First-principles data

conversion of adsorbed CH2CH and adsorbed oxygen into adsorbed C2H2 and adsorbed OH on Ru(10-11) by harmonic transition-state theory on rev-vdW-DF2 (remark: this method missed its lab check on barriers) => log10 of the forward rate constant in s⁻¹ at 200 °C, per site at unit coverages 4.6, log10 of the forward rate constant in s⁻¹ at 300 °C, per site at unit coverages 6.1, log10 of the forward rate constant in s⁻¹ at 400 °C, per site at unit coverages 7.2, 300 °C reverse rate constant per site at unit coverages, log10(k/s⁻¹) 5.1